Relaxed structures from a DFT study of NH2 adsorbed on Ir(100)

They can include metastable forms and reference structures, such as a clean host or a free molecule. Learned potentials proposed many of the starting structures, and made any amorphous part.

A slab (H2Ir80N), relaxed in rev-vdW-DF2 with the first 48 atoms held:
83
Lattice="10.9144 0 0 0 10.9144 0 0 0 22.5" pbc="T T F"
Ir 0 0 6
Ir 2.729 0 6
Ir 5.457 0 6
Ir 8.186 0 6
Ir 0 2.729 6
Ir 2.729 2.729 6
Ir 5.457 2.729 6
Ir 8.186 2.729 6
Ir 0 5.457 6
Ir 2.729 5.457 6
Ir 5.457 5.457 6
Ir 8.186 5.457 6
Ir 0 8.186 6
Ir 2.729 8.186 6
Ir 5.457 8.186 6
Ir 8.186 8.186 6
Ir 1.364 1.364 7.929
Ir 4.093 1.364 7.929
Ir 6.822 1.364 7.929
Ir 9.55 1.364 7.929
Ir 1.364 4.093 7.929
Ir 4.093 4.093 7.929
Ir 6.822 4.093 7.929
Ir 9.55 4.093 7.929
Ir 1.364 6.822 7.929
Ir 4.093 6.822 7.929
Ir 6.822 6.822 7.929
Ir 9.55 6.822 7.929
Ir 1.364 9.55 7.929
Ir 4.093 9.55 7.929
Ir 6.822 9.55 7.929
Ir 9.55 9.55 7.929
Ir 0 0 9.859
Ir 2.729 0 9.859
Ir 5.457 0 9.859
Ir 8.186 0 9.859
Ir 0 2.729 9.859
Ir 2.729 2.729 9.859
Ir 5.457 2.729 9.859
Ir 8.186 2.729 9.859
Ir 0 5.457 9.859
Ir 2.729 5.457 9.859
Ir 5.457 5.457 9.859
Ir 8.186 5.457 9.859
Ir 0 8.186 9.859
Ir 2.729 8.186 9.859
Ir 5.457 8.186 9.859
Ir 8.186 8.186 9.859
Ir 1.364 1.366 11.818
Ir 4.086 1.365 11.81
Ir 6.822 1.363 11.813
Ir 9.557 1.365 11.81
Ir 1.364 4.095 11.821
Ir 4.103 4.099 11.83
Ir 6.822 4.09 11.83
Ir 9.54 4.099 11.83
Ir 1.364 6.82 11.821
Ir 4.103 6.815 11.83
Ir 6.822 6.824 11.83
Ir 9.54 6.815 11.83
Ir 1.364 9.548 11.818
Ir 4.086 9.549 11.81
Ir 9.557 9.549 11.81
Ir 6.822 9.551 11.813
Ir 2.73 0 13.636
Ir 5.455 0 13.633
Ir 8.188 0 13.633
Ir 10.913 0 13.636
Ir 0.001 2.725 13.64
Ir 2.728 2.725 13.64
Ir 5.454 2.707 13.633
Ir 8.189 2.707 13.633
Ir 0.006 5.457 13.643
Ir 2.723 5.457 13.643
Ir 0.001 8.189 13.64
Ir 2.728 8.189 13.64
Ir 5.454 8.208 13.633
Ir 8.189 8.207 13.633
Ir 5.411 5.457 13.728
Ir 8.232 5.457 13.728
N 6.822 5.456 15.257
H 6.821 4.614 15.839
H 6.821 6.297 15.84

A slab (H2Ir80N), relaxed in rev-vdW-DF2 with the first 48 atoms held:
83
Lattice="10.9144 0 0 0 10.9144 0 0 0 22.5" pbc="T T F"
Ir 0 0 6
Ir 2.729 0 6
Ir 5.457 0 6
Ir 8.186 0 6
Ir 0 2.729 6
Ir 2.729 2.729 6
Ir 5.457 2.729 6
Ir 8.186 2.729 6
Ir 0 5.457 6
Ir 2.729 5.457 6
Ir 5.457 5.457 6
Ir 8.186 5.457 6
Ir 0 8.186 6
Ir 2.729 8.186 6
Ir 5.457 8.186 6
Ir 8.186 8.186 6
Ir 1.364 1.364 7.929
Ir 4.093 1.364 7.929
Ir 6.822 1.364 7.929
Ir 9.55 1.364 7.929
Ir 1.364 4.093 7.929
Ir 4.093 4.093 7.929
Ir 6.822 4.093 7.929
Ir 9.55 4.093 7.929
Ir 1.364 6.822 7.929
Ir 4.093 6.822 7.929
Ir 6.822 6.822 7.929
Ir 9.55 6.822 7.929
Ir 1.364 9.55 7.929
Ir 4.093 9.55 7.929
Ir 6.822 9.55 7.929
Ir 9.55 9.55 7.929
Ir 0 0 9.859
Ir 2.729 0 9.859
Ir 5.457 0 9.859
Ir 8.186 0 9.859
Ir 0 2.729 9.859
Ir 2.729 2.729 9.859
Ir 5.457 2.729 9.859
Ir 8.186 2.729 9.859
Ir 0 5.457 9.859
Ir 2.729 5.457 9.859
Ir 5.457 5.457 9.859
Ir 8.186 5.457 9.859
Ir 0 8.186 9.859
Ir 2.729 8.186 9.859
Ir 5.457 8.186 9.859
Ir 8.186 8.186 9.859
Ir 1.367 1.356 11.812
Ir 4.095 1.367 11.814
Ir 6.817 1.369 11.816
Ir 9.545 1.367 11.812
Ir 1.37 4.09 11.812
Ir 4.097 4.089 11.816
Ir 6.819 4.09 11.814
Ir 9.547 4.101 11.812
Ir 1.367 6.819 11.829
Ir 4.096 6.816 11.812
Ir 6.83 6.819 11.812
Ir 4.085 9.553 11.812
Ir 6.819 9.556 11.812
Ir 9.547 9.553 11.829
Ir 9.577 6.848 11.859
Ir 1.338 9.524 11.86
Ir 2.73 0.001 13.638
Ir 5.453 -0.001 13.638
Ir 8.178 0.008 13.638
Ir 10.908 0.038 13.639
Ir 0 2.729 13.632
Ir 2.728 2.724 13.638
Ir 5.457 2.728 13.639
Ir 8.187 2.733 13.638
Ir 0.007 5.419 13.64
Ir 2.737 5.449 13.638
Ir 5.462 5.458 13.638
Ir 8.185 5.456 13.638
Ir 2.767 8.179 13.64
Ir 5.458 8.186 13.632
Ir 8.149 8.192 13.64
Ir 0.001 8.186 13.763
N 0.01 8.183 15.682
H 0.619 7.578 16.232
H 10.323 8.789 16.239
